Relaxed structures from a DFT study of Nb on Hf's site next to S on O's site in HfO2 (P21/c); on the O site with 3 Hf at a mean 2.08 Å

They can include metastable forms, forms that only their symmetry keeps from distorting, and reference structures, such as a clean host or a free molecule. Many lattices were held, and may come from another functional. Learned potentials proposed many of the starting structures, and made any amorphous part.

A supercell with the defect (47 Hf, 1 Nb, 95 O and 1 S atoms, charge -1, net moment 2 μB), relaxed in HSE06:
144
Lattice="-4.2489 10.3633 -5.2169 4.2489 10.3633 5.2169 11.0918 -5.1816 -5.2374" pbc="T T T"
Nb 7.52 5.521 -8.926
O 5.982 6.614 -7.851
O 6.611 3.838 -7.733
O 6.673 9.066 -7.737
O 8.487 0.88 -7.057
O 3.329 6.001 -7.019
O 8.412 6.039 -7.031
O 8.473 11.242 -7.035
Hf 5.079 4.968 -6.753
Hf 5.09 10.152 -6.766
Hf 7.302 2.385 -6.336
Hf 2.224 7.557 -6.344
Hf 7.282 7.568 -6.309
O -1.035 8.378 -6.258
O 9.034 3.472 -6.106
O 3.947 8.612 -6.055
O 9.03 8.644 -6.055
O 8.992 -1.7 -6.044
O 3.909 3.446 -6.019
O 10.746 -3.87 -5.388
O 10.85 1.284 -5.37
O 0.696 6.354 -5.37
O 5.74 1.259 -5.346
O 5.733 6.425 -5.297
O 10.843 6.45 -5.346
O 0.65 11.622 -5.331
O 5.737 11.618 -5.348
O 10.87 11.614 -5.341
O 6.226 3.921 -5.116
O 1.198 9.048 -5.138
O 6.218 9.113 -5.115
O 8.047 1.738 -4.447
O 2.933 6.899 -4.41
O 8.04 6.919 -4.423
O 2.935 12.064 -4.415
O 8.046 12.086 -4.43
O -2.349 12.361 -4.333
Hf 9.756 -2.354 -4.152
Hf 9.768 2.815 -4.175
Hf -0.315 7.784 -4.226
Hf 9.763 7.995 -4.158
Hf 4.646 13.153 -4.156
Hf 9.773 13.199 -4.165
Hf 4.671 2.787 -4.143
Hf 4.648 7.984 -4.137
Hf -0.512 13.181 -4.129
S -1.406 9.872 -3.969
Hf 6.865 0.221 -3.703
Hf 11.986 0.233 -3.715
Hf 1.815 5.338 -3.69
Hf 6.867 5.4 -3.702
Hf 11.985 5.4 -3.704
Hf 1.718 10.558 -3.69
Hf 6.878 10.585 -3.705
Hf 11.99 10.585 -3.717
Hf 6.867 15.759 -3.711
O 8.598 4.327 -3.451
O 8.592 -0.844 -3.431
O 3.522 4.308 -3.415
O 3.472 9.495 -3.429
O 8.594 9.5 -3.429
O 3.482 14.673 -3.445
O 8.568 14.674 -3.424
O 10.416 1.353 -2.751
O 5.306 1.327 -2.72
O 0.238 6.453 -2.735
O 5.304 6.517 -2.709
O 10.41 6.523 -2.745
O 5.309 11.687 -2.735
O 10.426 11.699 -2.742
O 0.237 11.774 -2.674
O 5.301 16.875 -2.747
O 5.806 -1.335 -2.521
O 0.679 3.824 -2.496
O 5.806 3.841 -2.5
O 10.891 3.852 -2.52
O 0.681 8.987 -2.484
O 5.785 9.021 -2.507
O 10.899 9.034 -2.519
O 0.663 14.234 -2.491
O 5.778 14.188 -2.513
O 2.478 0.822 -1.751
O 7.619 0.868 -1.821
O 2.515 6.024 -1.792
O 7.607 6.043 -1.807
O 12.71 6.048 -1.822
O 2.492 11.209 -1.801
O 7.613 11.222 -1.81
O 2.458 16.31 -1.784
Hf 4.217 15.295 -1.562
Hf 4.195 -0.258 -1.481
Hf -0.896 4.958 -1.53
Hf 4.246 4.958 -1.514
Hf 9.328 4.964 -1.544
Hf 4.216 10.148 -1.543
Hf 9.337 10.146 -1.542
Hf -0.903 10.2 -1.512
Hf -0.89 15.35 -1.522
Hf 1.325 2.372 -1.053
Hf 6.435 2.36 -1.083
Hf 11.548 2.382 -1.099
Hf 1.342 7.553 -1.086
Hf 6.44 7.559 -1.08
Hf 11.544 7.556 -1.097
Hf 6.444 12.733 -1.083
Hf 1.334 12.752 -1.084
Hf 1.356 17.927 -1.1
O 3.073 3.43 -0.839
O 8.162 3.448 -0.822
O 13.233 3.48 -0.824
O 3.065 8.629 -0.812
O 8.162 8.633 -0.821
O 3.08 13.78 -0.823
O 4.874 6.436 -0.104
O 9.973 6.436 -0.138
O 4.881 11.605 -0.119
O 5.349 3.925 0.112
O 10.457 3.926 0.095
O 0.202 3.981 0.094
O 0.239 9.125 0.11
O 5.363 9.109 0.107
O 10.458 9.116 0.093
O 0.247 14.287 0.116
O 5.367 14.253 0.114
O 0.195 19.449 0.051
O 2.057 6.94 0.812
O 7.168 6.922 0.824
O 12.263 6.927 0.798
O 2.065 12.086 0.807
O 7.176 12.1 0.818
O 2.107 17.264 0.794
Hf 3.795 7.997 1.082
Hf 8.894 7.999 1.085
Hf 3.797 13.151 1.086
Hf 5.997 5.386 1.531
Hf 6.017 10.574 1.529
O 2.663 4.416 1.776
O 2.618 9.501 1.805
O 7.761 9.549 1.773
O 2.623 14.673 1.791
O 4.452 6.547 2.506
O 4.444 11.685 2.49
O 4.941 9.034 2.704
Hf 3.357 10.145 3.692
